Crystal & Symmetry & Case & Theory & Remark & Result & measured \\
\hline
NaLiNi2O4 & P-1 & - & GGA-PBEsol & - & average volume per atom 9.1 A^3/atom & - \\
Sr2Sc2O5 & P4/mmm & on the lattice of Ba2Sc2O5 & B3LYP & - & calculated minimum direct band gap 3.749 eV & - \\
Ba2OBrI & C2/m & - & AM05 & doubtful & m$_{e}$* 0.44 m_0 & - \\
SnSb$_{4}$Te$_{7}$ & P-3m1, trigonal & - & r2SCAN+rVV10 & - & ΔE$_{f}$ -0.16 eV per atom & formation enthalpy = -202.4 kJ/mol (298 K, EMF measurements) \\
SnPt$_{8}$ & I4/mmm, tetragonal & - & r²SCAN & - & D(E) averaged from about 0.2 eV below to about 0.2 eV above E$_{F}$ 0.952 states/eV per atom & - \\
InMoHf$_{2}$ & P4/mmm, tetragonal & at 2 GPa & WC & - & D(E) averaged from about 0.2 eV below to about 0.2 eV above E$_{F}$ 0.557 states/eV per atom; ⟨v$_{F}$⟩ 4.331 10⁵ m/s & - \\
GaIn$_{3}$P$_{3}$As & Amm2, orthorhombic & +3% (001) biaxial strain, out-of-plane dimension fixed & r²SCAN & - & lowest zone-center optical phonon frequency (negative if imaginary) 56.96 cm-1 & - \\
Zn$_{2}$HgCd$_{5}$Te$_{8}$ & P3m1, trigonal & - & r²SCAN & - & average volume per atom 33.6 A^3/atom & - \\